DFT results

Compound  System  Functional  Remark  Average ICOHP of the F-Zr bonds for added F coordinated to 2 Zr [eV]  Mean ICOBI per F–Zr bond, added F with 2 Zr neighbors
initially clean (100) surface of ZrN after 9.5 N per nm² have each been replaced by 3 F  simulation cell with a 0.84 nm² cross-section parallel to the surface  r2SCAN+rVV10  a rebuilt layer, which a real surface needn't reach; from a provisional projection; its electronic state is in doubt  -3.79  0.42